Computed values

Ag2SSeSnTe in Cc
functional: DFT (r2SCAN)
conduction-band effective mass: 0.07 m0